We ran RPBE on interstitial N next to a vacancy of Al in HfAl (Cmcm) (in a hole beside the vacant site) (remark: not checked against measurements) and found that its formation energy relative to that of off-center N on Al's site is -0.37 eV.